HSE06 ΔSCF on r²SCAN geometries gives an O atom (neighbours Ga at 1.77 Å (which has 4 O), Zn at 1.94 Å (4 O), In at 2.15 Å (5 O); 1.8 Å from the defect) at an O vacancy (charge +2; the missing O was bonded to 1 In, 1 Ga and 1 Zn; nearest metals Ga at 2.2 Å, In at 2.3 Å, Zn at 2.3 Å, Zn at 2.7 Å and Zn at 3.2 Å) in amorphous InGaZnO4 (cooled at 3 K/ps) (remark: not checked against measurements; a learned potential made the glass; without the cell's charged background, about 0.2 eV higher per unit of positive charge) an O 1s chemical shift in binding energy, referenced to the average of all O sites in the defect-free film of 0.42 eV.